CoPd2Ni3 in Amm2, -3.6% biaxial strain in the (001) plane by PET-OMat-S (machine-learned potential) → strain-induced change in total energy 23.64 meV/atom, ⟨σ_∥⟩ (tension positive) -9.250 GPa
marcasite-type FeP2, +4.5% equibiaxial strain in (001) by LDA → strain-induced change in total energy 76.25 meV/atom, ⟨σ_∥⟩ (tension positive) 20.58 GPa
SnGe3 in P6_3mc, +1.5% [0001] uniaxial strain by GFN1-xTB (tight binding) → strain-induced change in total energy 1.630 meV/atom, stress along the uniaxial loading direction (positive for tension) 1.260 GPa
YSc2InN4 in I-4m2, +2% biaxial strain in the (001) plane, other dimensions held by MACE-MPA-0+D3(BJ) (machine-learned potential) → strain-induced change in total energy 13.51 meV/atom, ⟨σ_∥⟩ (tension positive) 8.312 GPa
TiTaSiGe in Cm, shear strain of +1.8% between the [001] and [010] directions by PET-OMAD-S (machine-learned potential) → strain-induced change in total energy 0.826 meV/atom, shear stress τ 0.930 GPa
WMoTe4, isolated sheet, uniaxial strain ε_xx = +1.5%, x ∥ shortest lattice vector by PET-OMat-S (machine-learned potential) → strain-induced change in total energy 1.884 meV/atom, uniaxial stress (tension positive) 1.085 N/m
Zr3Ge3N8 in R3, +1.6% equibiaxial strain in (0001) by SevenNet-l3i5 (machine-learned potential) (remark: doubtful: it relaxed to a cell whose proportions differ from the given one's by over 8%) → strain-induced change in total energy 4.610 meV/atom, ⟨σ_∥⟩ (tension positive) 3.369 GPa
Sc4InN5 in C2/m, -0.8% [001] uniaxial strain by PBEsol → strain-induced change in total energy 0.902 meV/atom, stress along the uniaxial loading direction (positive for tension) -2.935 GPa
Ba3SrNb2O9 in P-3m1, +1% [0001] uniaxial strain by PBEsol → strain-induced change in total energy 0.280 meV/atom, stress along the uniaxial loading direction (positive for tension) 0.715 GPa
AlSb in Pmmn, (100) in-plane biaxial strain of +1.6%, no out-of-plane cell relaxation by SevenNet-0 (machine-learned potential) (remark: doubtful) → strain-induced change in total energy 4.230 meV/atom, ⟨σ_∥⟩ (tension positive) 1.811 GPa
wurtzite ZnS in P6_3mc, -1.6% equibiaxial strain in (0001) by revPBE → strain-induced change in total energy 4.587 meV/atom, ⟨σ_∥⟩ (tension positive) -2.373 GPa
MoSeTe, isolated sheet, under an in-plane biaxial strain of +4.8% by MACE-MPA-0 (machine-learned potential) → strain-induced change in total energy 50.70 meV/atom, average in-plane stress (tensile positive) 4.619 N/m